Mg3CdPd6Si2 (space group R3m); PBEsol (remark: doubtful: the cell and its end members may not have kept one structure); Mg2Pd3Si–Cd2Pd3Si mixing energy (R-3m endmembers as reference): -6.461 meV atom⁻¹